1. ScGaAs2 (R-3m): GGA-PBEsol computed band gap 0.00 eV
2. TiTaC2 (R3m), +1% biaxial strain in the (0001) plane: revPBE density of states within about 0.2 eV of the Fermi level 0.355 states/eV per atom, mean Fermi velocity 4.803 10⁵ m/s
3. orthorhombic CsSnBr3 (Pnma): r²SCAN energy of formation -1.47 eV/atom
4. LiHTa2O6 (R3): GGA-PBEsol (remark: without LO-TO splitting) top optical phonon 1174 cm-1
5. PtOTe (P3m1): LAK (remark: doubtful: it includes the strain energy of another functional's geometry) energy of formation -0.35 eV/atom
6. Mg2GeSiO6 (Cc), +3.6% uniaxial strain along [010]: SevenNet-l3i5 (machine-learned potential) energy relative to the unstrained cell 4.377 meV/atom, uniaxial stress, positive in tension 3.223 GPa
7. CdHgSTe (R3m), at 1.5 GPa: GGA-PBEsol lowest optical phonon at the zone centre (negative if imaginary) 20.46 cm⁻¹
8. MnNiSb (F-43m), on the lattice of MnPtSb: revPBE net moment 1.37 μB/atom; vs observed: unstrained MnNiSb (C1b, F-43m): saturation moment per atom 1.3 μB